Calculations on the band of the bend of OH bonded to Ru and Si (one mode per cell) at the reacting site after the step O-Ru(C5H5)(CO)2* + H2O → O-Ru(OH)(CO)2* + CpH (earlier: RuCpEt(CO)2 binds at O-H and loses Et as C2H6) on α-cristobalite SiO2(101) with 4.9 single silanols per nm² (1.6 nm² cell) with PBEsol (remark: not checked against measurements; the product may have lower forms) yield an infrared intensity (per cell, field normal to the surface) of 38 km/mol.